Calculated properties

The (100) surface of MgZn2Al2 (I4/mmm) (11.6 Å film) was studied in r²SCAN, where its calculated energy band gap equals 0.00 eV.
WIr3 (Pm-3m) was studied in HSE06, where its DOS within ~0.2 eV of EF equals 0.505 states/eV per atom and its average Fermi velocity equals 5.731 10⁵ m/s.